ωB97X-D3(BJ) gives gaseous La(OH)3⁺ (doublet, cation of: trihydroxolanthanum) a shortest center-to-ligand La-O distance of 2.093 Å, a longest La(center)–O(ligand) distance of 2.261 Å, a minimum O-La-O angle of 59 degrees and a largest oxygen–lanthanum–oxygen bond angle of 114 degrees.
PBE0-D3(BJ) predicts that gaseous [La(OMe)3]2 has a d<sub>min</sub>(La-O), central atom to ligand of 2.147 Å, a longest La–O distance from central atom to ligand of 2.424 Å, an IAO atomic charge at the La center of 1.28 e, a net Bader charge on the La center of 2.21 e and a distance between the two central atoms of 3.837 Å.
PBE0-D3(BJ) predicts that gaseous [La(OSiMe3)3]2 has a d<sub>min</sub>(La-O), central atom to ligand of 2.180 Å, a longest La–O distance from central atom to ligand of 2.430 Å, an IAO atomic charge at the La center of 1.30 e, a net Bader charge on the La center of 2.22 e and a distance between the two central atoms of 3.807 Å.